{"formula": "InIBr", "sg": "C2, no. 5", "xc": "r2SCAN with spin–orbit coupling", "valence-band spin splitting [meV]": 140, "VB spin-splitting coefficient α [eV Å]": 0.66, "conduction band spin-splitting energy [meV]": 40}
{"formula": "Rb2ZnSiTe4", "sg": "I-42m, no. 121", "xc": "r2SCAN with spin–orbit coupling", "valence-band spin splitting [meV]": 0.00, "conduction band spin-splitting energy [meV]": 0.00, "conduction-band spin-splitting constant α [eV Å]": 0.10}
{"formula": "Ca2Al2Se5", "sg": "P-3m1, no. 164", "xc": "r2SCAN with spin–orbit coupling", "valence-band spin splitting [meV]": 0.00, "VB spin-splitting coefficient α [eV Å]": 0.00, "conduction band spin-splitting energy [meV]": 0.00, "conduction-band spin-splitting constant α [eV Å]": 0.00}
{"formula": "SrAgTeBr", "sg": "R-3m, no. 166", "xc": "r2SCAN with spin–orbit coupling", "valence-band spin splitting [meV]": 0.00, "VB spin-splitting coefficient α [eV Å]": 0.00, "conduction band spin-splitting energy [meV]": 0.00, "conduction-band spin-splitting constant α [eV Å]": 0.00}
{"formula": "SrSnF6", "sg": "R-3, no. 148", "xc": "r2SCAN with spin–orbit coupling", "valence-band spin splitting [meV]": 0.00, "VB spin-splitting coefficient α [eV Å]": 0.00, "conduction band spin-splitting energy [meV]": 0.00, "conduction-band spin-splitting constant α [eV Å]": 0.00}
{"formula": "Ca3BCNBr2", "sg": "Pnma, no. 62", "xc": "r2SCAN with spin–orbit coupling", "valence-band spin splitting [meV]": 0.00, "VB spin-splitting coefficient α [eV Å]": 0.00, "conduction band spin-splitting energy [meV]": 0.00, "conduction-band spin-splitting constant α [eV Å]": 0.00}
{"formula": "CaTi2WO8", "sg": "C2/m, no. 12", "xc": "r2SCAN with spin–orbit coupling", "valence-band spin splitting [meV]": 0.00, "VB spin-splitting coefficient α [eV Å]": 0.00, "conduction band spin-splitting energy [meV]": 0.00, "conduction-band spin-splitting constant α [eV Å]": 0.00}
{"formula": "KNaBeH4", "sg": "P6_3, no. 173", "xc": "r2SCAN with spin–orbit coupling", "valence-band spin splitting [meV]": 0.00, "conduction band spin-splitting energy [meV]": 0.00}
{"formula": "Ba4OCl6", "sg": "P6_3mc, no. 186", "xc": "r2SCAN with spin–orbit coupling", "valence-band spin splitting [meV]": 0.00, "conduction band spin-splitting energy [meV]": 0.00}
{"formula": "Na2BeBr4", "sg": "Pnma, no. 62", "xc": "r2SCAN with spin–orbit coupling", "valence-band spin splitting [meV]": 0.00, "VB spin-splitting coefficient α [eV Å]": 0.00, "conduction band spin-splitting energy [meV]": 0.00, "conduction-band spin-splitting constant α [eV Å]": 0.00}
{"formula": "TlBa2BiS5", "sg": "Cmc2_1, no. 36", "xc": "r2SCAN with spin–orbit coupling", "valence-band spin splitting [meV]": 2, "conduction band spin-splitting energy [meV]": 0.00, "conduction-band spin-splitting constant α [eV Å]": 0.26}
{"formula": "AcSCl", "sg": "P2_1/c, no. 14", "xc": "r2SCAN with spin–orbit coupling", "valence-band spin splitting [meV]": 0.00, "VB spin-splitting coefficient α [eV Å]": 0.00, "conduction band spin-splitting energy [meV]": 0.00, "conduction-band spin-splitting constant α [eV Å]": 0.00}